| Crystal | Symmetry | Theory | Result |
|---|---|---|---|
| Ag1 O4 Te1 | Pca21, orthorhombic | r2SCAN meta-GGA | magnetic moment 0.0 μB/atom |
| Fe-Co-Ni compound Fe3CoNi2 | Cmmm, orthorhombic | r2SCAN meta-GGA | D(EF) 0.70 per eV per atom |
| SbNS2Cl8 | P21/c | r2SCAN+rVV10 | cell volume per atom 26 Å^3/atom |
| Sr-Ag-Bi compound Sr4Ag3Bi8 | P-4m2, tetragonal | r2SCAN+rVV10 | small-sphere absorption in water over the 400–700 nm range 32 μm²/μm³; small-sphere absorption in water over the 700–1350 nm range 4.6 μm²/μm³ |
| C8H8Cl4N4Pt | Cmce, orthorhombic | r2SCAN+rVV10 | EFG tensor eigenvalue Vzz for Cl 29.2 ×10²¹ V/m²; asymmetry parameter of the electric field gradient at Cl 0.05; magnitude of e²qQ/h at the Cl site 57.7 MHz; highest nuclear quadrupole resonance frequency of chlorine 28.9 MHz |
| scandium niobium telluride (Sc6NbTe2) | P-62m, hexagonal | r2SCAN meta-GGA | magnetic moment 0.0 μB/atom |
| Sr-Rh-Ga compound SrRhGa2 | Cmcm, orthorhombic | r2SCAN meta-GGA | ε2 at 0.5 eV excluding the intraband (Drude) term 57; ε2 at 0.75 eV excluding the intraband (Drude) term 34; ε2 at 1 eV excluding the intraband (Drude) term 29; ε2 at 1.25 eV excluding the intraband (Drude) term 25; ε2 at 1.5 eV excluding the intraband (Drude) term 22; ε2 at 2 eV excluding the intraband (Drude) term 8.9 |
| Ba2Mg4In3Sn | P-4m2 | r2SCAN meta-GGA | calculated energy gap 0.0 eV |
| La-Ni-Al compound LaNiAl | Pnma, orthorhombic | r2SCAN meta-GGA | L* 78; CIELAB a* (+ red, − green) 2; b* -2; colour coordinate C* (CIELAB) 3 |
| CaAlAs | Pnma | r2SCAN meta-GGA | solar absorptivity of the opaque material 61 %; T_vis of a 10 nm film 33 %; width of the photon-energy range with hyperbolic dispersion 0.07 eV; mean imaginary dielectric constant ε₂ due to interband transitions at wavelengths of 800 to 2500 nm 6.6 |
| As4 La5 N1 | I4, tetragonal | r2SCAN+rVV10 | density-of-states mass of conduction electrons 0.32 m_0; effective density of states in the conduction band at 300 K 4.6e+18 per cm³; gap to the next-higher conduction band 0.76 eV; mh* 0.49 m_0; effective hole mass for density of states calculations 1.0 m_0; NV (300 K) 2.7e+19 per cm³ |
| La(H2PO2)3·H2O | P-1, triclinic | r2SCAN+rVV10 | energy above the hull (EAH) 54 meV atom⁻¹; atomisation energy per atom 4.35 eV atom⁻¹; mass density 2.69 g/cc |